r²SCAN+rVV10 gives monoclinic K3Y2NpS6 (space group No. 12) a largest on-site spin moment (sphere-integrated) of 3.64 μ_B.
r2SCAN meta-GGA gives rhombohedral AcNpN3 (space group No. 167) a largest on-site spin moment (sphere-integrated) of 1.24 μ_B, an avg. spin splitting (VBM − 1 eV to VBM) of 0.022 eV, an average spin splitting in the lowest 1 eV of unoccupied states of 0.020 eV and an E(best non-AM order) − E(best AM order) of 17 meV per magnetic atom.
r²SCAN+U+rVV10 predicts that monoclinic Rb2WBr4Cl2 (space group No. 12) has a largest on-site spin moment (sphere-integrated) of 1.25 μ_B.
r²SCAN+U gives groutite (MnO(OH)) a largest on-site spin moment (sphere-integrated) of 3.31 μ_B and an E(best non-AM order) − E(best AM order) of -17 meV per magnetic atom.
r²SCAN+U gives triclinic Co3(P2O7)2 (space group No. 2) a largest on-site spin moment (sphere-integrated) of 2.92 μ_B.
r²SCAN+U+rVV10 gives tetragonal Rb2WBr2F4 (space group No. 139) a largest on-site spin moment (sphere-integrated) of 0.88 μ_B.
r2SCAN meta-GGA predicts that tetragonal Zr4FeIr (space group No. 97) has a largest on-site spin moment (sphere-integrated) of 1.68 μ_B.
r²SCAN+U gives LaMo3(BO3)4 (space group R32) a largest on-site spin moment (sphere-integrated) of 1.76 μ_B.
r²SCAN+U gives tetragonal Cr2TiO4 (space group No. 141) a largest on-site spin moment (sphere-integrated) of 2.98 μ_B and an E(best non-AM order) − E(best AM order) of -0.8 meV per magnetic atom.
r²SCAN+rVV10 predicts that CaMnIn4Se8 (space group R3m) has a largest on-site spin moment (sphere-integrated) of 4.36 μ_B.
r2SCAN meta-GGA predicts that hexagonal Zr2MnNi3 (space group No. 194) has a largest on-site spin moment (sphere-integrated) of 3.23 μ_B and an E(best non-AM order) − E(best AM order) of -77 meV per magnetic atom.
r²SCAN+rVV10 gives rhombohedral Na4Sc3CrTe8 (space group No. 166) a largest on-site spin moment (sphere-integrated) of 3.24 μ_B.
r2SCAN meta-GGA gives orthorhombic La2MnFeSi4 (space group No. 38) a largest on-site spin moment (sphere-integrated) of 3.34 μ_B.
r2SCAN meta-GGA gives monoclinic HfZrFeGe2 (space group No. 12) a largest on-site spin moment (sphere-integrated) of 2.10 μ_B.
r2SCAN meta-GGA predicts that tetragonal Ca2MnPd3As4 (space group No. 115) has a largest on-site spin moment (sphere-integrated) of 3.92 μ_B.
r2SCAN meta-GGA gives monoclinic Ti4Co2In5 (space group No. 10) a largest on-site spin moment (sphere-integrated) of 0.99 μ_B.
r2SCAN meta-GGA predicts that orthorhombic Co4GeB (space group No. 62) has a largest on-site spin moment (sphere-integrated) of 1.46 μ_B, an avg. spin splitting (VBM − 1 eV to VBM) of 0.015 eV, an average spin splitting in the lowest 1 eV of unoccupied states of 0.022 eV, a max. current spin polarization P_max of 14 % and an E(best non-AM order) − E(best AM order) of 2.4 meV per magnetic atom.
r²SCAN+U gives La4MgMo2O12 (space group P-1) a largest on-site spin moment (sphere-integrated) of 0.50 μ_B.
r²SCAN+rVV10 predicts that monoclinic ReSbOF9 (space group No. 14) has a largest on-site spin moment (sphere-integrated) of 0.33 μ_B and an E(best non-AM order) − E(best AM order) of -0.6 meV per magnetic atom.
r²SCAN+U+rVV10 gives CoBr2 (space group P-3m1) a largest on-site spin moment (sphere-integrated) of 2.66 μ_B. When CoBr2 (P-3m1) is measured, the ordered moment is 2.8 μB (hexagonal, for Co, neutron diffraction).
r2SCAN meta-GGA gives monoclinic Sc3FeGa3 (space group No. 12) a largest on-site spin moment (sphere-integrated) of 2.64 μ_B.
r2SCAN meta-GGA gives hexagonal YCoP (space group No. 187) a largest on-site spin moment (sphere-integrated) of 0.80 μ_B.
r²SCAN+U gives rhombohedral MgAm6WO12 (space group No. 148) a largest on-site spin moment (sphere-integrated) of 5.47 μ_B.
r²SCAN+U+rVV10 predicts that monoclinic MnGe2Cl6 (space group No. 12) has a largest on-site spin moment (sphere-integrated) of 4.43 μ_B.
r2SCAN meta-GGA gives tetragonal MnRh4CuAl2 (space group No. 123) a largest on-site spin moment (sphere-integrated) of 3.77 μ_B.
r²SCAN+U gives monoclinic Tl2VF5 (space group No. 15) a largest on-site spin moment (sphere-integrated) of 1.52 μ_B, an avg. spin splitting (VBM − 1 eV to VBM) of 0.019 eV, an average spin splitting in the lowest 1 eV of unoccupied states of 0.027 eV and an E(best non-AM order) − E(best AM order) of 0.0 meV per magnetic atom.
r2SCAN meta-GGA predicts that orthorhombic La4GaSn3 (space group No. 25) has a largest on-site spin moment (sphere-integrated) of 0.18 μ_B.
r2SCAN meta-GGA predicts that Ti8AlGe2 (space group C2/m) has a largest on-site spin moment (sphere-integrated) of 0.80 μ_B.
r2SCAN meta-GGA gives tetragonal Mn2AlSi (space group No. 139) a largest on-site spin moment (sphere-integrated) of 2.98 μ_B.
r2SCAN meta-GGA gives tetragonal Ba2MnPd3As4 (space group No. 115) a largest on-site spin moment (sphere-integrated) of 4.08 μ_B.
r2SCAN meta-GGA gives tetragonal KBa2IrO4 (space group No. 139) a largest on-site spin moment (sphere-integrated) of 0.85 μ_B.
r2SCAN meta-GGA predicts that orthorhombic YCoIn4 (space group No. 63) has a largest on-site spin moment (sphere-integrated) of 0.99 μ_B.